Simulation summary

DFT-r2SCAN predicts that CuCo4GaSe8 (space group F-43m, No. 216) has an electron density of states mass of 1.9 m_e, an effective density of conduction states at 300 K of 6.4e+19 per cm³, a distance to the next conduction band of 0.03 eV, a hole mass of 2.4 m_e, a hole density of states mass of 5.1 m_e and an effective density of valence states at 300 K of 2.9e+20 per cm³. DFT-r2SCAN gives Ti8ZnC4 (space group C2/m, No. 12) a resistivity times mean free path along worst axis of 26.5 ×10⁻¹⁶ Ω m². r²SCAN+rVV10 gives CaAs4 (space group P41212) a mean electron mass of 0.75 m_e. r²SCAN+rVV10 gives C8H10N8O4Zn2 (space group C2/c, No. 15) a nearest neighbours (N–H) of 1.01 Å, a nearest neighbours (C–H) of 1.08 Å, a nearest neighbours (C–O) of 1.25 Å, a nearest neighbours (C–N) of 1.31 Å and a nearest neighbours (Zn–O) of 1.96 Å. DFT-r2SCAN gives NiIn2 (space group Fddd, No. 70) a permittivity at 633 nm (ε1) of 3.1 and a permittivity at 633 nm (ε2) of 17. DFT-r2SCAN predicts that LiBa4Np3O12 (space group Im-3m, No. 229) has an energy of formation of -3.22 eV/atom. r²SCAN shifted to the HSE06 gap gives CuMg2InS4 (space group I-42m, No. 121) a calculated onset above band gap of 0.03 eV, an onset of direct absorption at 10 per μm of 3.26 eV, a direct absorption at 589 nm of 0.00 per μm and an efficiency of an ideal solar cell 0.5 μm thick by direct absorption of 13.3 %. DFT-r2SCAN predicts that Y2CoRhGa (space group Imm2, No. 44) has a volume of 19.3 Å³/atom. DFT-r2SCAN predicts that Nb2NiP (space group P21/m, No. 11) has a plasma frequency of 3.37 eV, a rms Fermi velocity of 3.46 ×10⁵ m/s, a resistivity times mean free path of 15.7 ×10⁻¹⁶ Ω m², a lowest plasma frequency of 2.79 eV, a highest plasma frequency of 3.92 eV and a resistivity times mean free path along best axis of 11.5 ×10⁻¹⁶ Ω m². r²SCAN+rVV10 gives K4SrP2S8 (space group Ibam) a field gradient Vzz (Sr) of 1.59 ×10²¹ V/m², a field gradient's asymmetry (Sr) of 0.28, a quadrupole coupling size (Sr) of 11.7 MHz, a highest NQR line (Sr) of 1.94 MHz, a field gradient Vzz (P) of 1.32 ×10²¹ V/m² and a field gradient's asymmetry (P) of 0.46. DFT-r2SCAN predicts that YRuPtGe2 (space group I-4m2, No. 119) has a colour CIELAB (L*) of 73, a colour CIELAB (a*) of 6, a colour CIELAB (b*) of 6 and a colour CIELAB (C*) of 9. DFT-r2SCAN gives Sc6Cu16Al7 (space group Fm-3m) an energy of formation of -0.40 eV/atom.